Simulation summary

| crystal | space group | functional | formation energy [eV per atom] | observed |
|---|---|---|---|---|
| nickel carbide | R-3c | DFT (r2SCAN) | 0.04 | Ni3C (hexagonal, R-3c): formation enthalpy = 36 kJ/mol (298 K) |